formula	space group	theory	formation energy [eV/atom]
HeLaOBr	P4/nmm	r²SCAN+rVV10	-2.45
ZrMoI₂Cl₅	P2/c	r²SCAN+U	-1.47
NiBe3	Fm-3m	r2SCAN meta-GGA	-0.26
antiperovskite manganese nickel nitride	-	r2SCAN meta-GGA	-0.36
BaAu₂SnS₅	C222₁	r2SCAN meta-GGA	-0.76
Ti₃Co₅Ga₃	P3m1	DFT (PBE)	-0.51
AgB5S8	Imm2	r2SCAN meta-GGA	-0.30
Li₂Sr₂BN₃	R-3m	DFT (PBE)	-0.75
MgPtGa₂	Cmcm	r2SCAN meta-GGA	-0.64
LuMgCd	P63/mmc	r2SCAN meta-GGA	-0.20
La₄Cu₃Sb₅As₃	Pmm2	r²SCAN+rVV10	-0.94
YBO₃ (yttrium borate)	Cmcm	r2SCAN meta-GGA	-3.31